DFT results

Formula & Space group & Theory & Daylight transmittance of a 10 nm film [%] \\
\hline
PrAsSe & P4/nmm, tetragonal & DFT (r2SCAN) & 64 \\
Mg₂ZrTa₃N₆ & C2/m, monoclinic & DFT (r2SCAN) & 36 \\
Sc4GaSiN2 & P-6m2 & DFT (r2SCAN) & 31 \\
Mg₂SnS & R3̄m, rhombohedral & DFT (r2SCAN) & 38 \\
vulcanite CuTe & Pmmn & r2SCAN+rVV10 & 65 \\
Li₂As & P6̄2c, hexagonal & DFT (r2SCAN) & 65 \\
Ba₂Rh₃ & P3̄m1, trigonal & r2SCAN+rVV10 & 32 \\
SrPdGe & I4₁md, tetragonal & DFT (r2SCAN) & 35 \\
BaBSe₃ & C2/m, monoclinic & r2SCAN+rVV10 & 84 \\
Y2CBi & R-3m & DFT (r2SCAN) & 31 \\
Sr3Sb2O & Cmcm & r2SCAN+rVV10 & 75 \\
neodymium disulfide & P4/nmm, tetragonal & DFT (r2SCAN) & 73 \\
Mg₂RhGe & P6₃/mmc, hexagonal & DFT (r2SCAN) & 29 \\
Li2PdH5 & Cmcm & DFT (r2SCAN) & 72 \\
MgXe2 & P4/nmm & r2SCAN+rVV10 & 82 \\
LaSbOSe2 & P4/nmm & r2SCAN+rVV10 & 40 \\
Sr₂AuO₃ & Immm, orthorhombic & DFT (r2SCAN) & 82 \\
BaPt2Cu & R-3m & DFT (r2SCAN) & 41 \\
LiCaSnN & I4mm, tetragonal & DFT (r2SCAN) & 58 \\
SrAgSi & P6̄m2, hexagonal & DFT (r2SCAN) & 35 \\
SrBi & P6₃/mmc, hexagonal & r2SCAN+rVV10 & 54 \\
Na₂Po₅ & C2/m, monoclinic & r2SCAN+rVV10 & 29 \\
Sr₂NiPdP₂ & P6̄m2, hexagonal & DFT (r2SCAN) & 46 \\
dysprosium diselenide & P4/nmm, tetragonal & DFT (r2SCAN) & 68 \\